Simulation summary

## hafnium oxide (space group Pca21, No. 29), Mg at the Hf position next to Si at the Hf position, charge -1, spin 1/2, about C1 symmetry, nucleus: Hf with 7 O at 2.09 to 2.22 Å, 3.58 Å from the atom with the most spin
HSE06 results
remark: this charge is never the stable one; the electron may be partly the host's own; the isotropic part lacks core polarization
¹⁷⁷Hf HFC principal value Aii (lowest in magnitude): -6.90 MHz
hafnium-177 hyperfine interaction tensor eigenvalue with the middle absolute value: -7.55 MHz
¹⁷⁷Hf A-tensor eigenvalue of largest magnitude: -7.85 MHz